## CsRb2In9 (I-4m2)
DFT (r2SCAN) results
mixing energy relative to CsIn3 and RbIn3 in the I-4m2 structure: 4.267 meV/atom